Computed values

PBEsol predicts that monoclinic Fe2Co5(100) (C2/m, monoclinic) (8.1 Å slab) has a computed band gap of 0.00 eV. PBEsol predicts that Rb3Au3Sb2 (R-3m) has a computed band gap of 1.05 eV. HSE06@PBE predicts that hexagonal ordered CdS0.5Se0.5 (P63mc, hexagonal) has a computed band gap of 1.53 eV. AM05 predicts that monoclinic GeSiAs2O(010) (Cc, monoclinic) (6.3 Å slab) has a computed band gap of 0.93 eV.